Simulation summary

compound	system	method	remark	ferroelectric switching energy barrier [meV per formula unit]	reaction energy of polarization switching, E_final − E_initial, without dopant rearrangement [meV per formula unit]	switched charge density along c divided by two (P_s) [μC/cm²]
wurtzite-type Al0.75Sc0.25N with calcium substituted on 4.17% and silicon on 4.17% of the cation sites	no applied stress, one quasirandom Al32Sc12Si2Ca2N48 supercell, single-domain homogeneous reversal by way of the h-BN-type structure	r2SCAN	not checked against measurements	147.4	16.6	115.4
ZrO2 in the polar orthorhombic Pca2_1 structure with N substituted on 1.56% and H on 1.56% of the anion sites	zero stress, Zr32O62NH supercell, homogeneous switching with the polar and spacer layers exchanging roles	LDA	not checked against measurements	46.9	18.6	56.1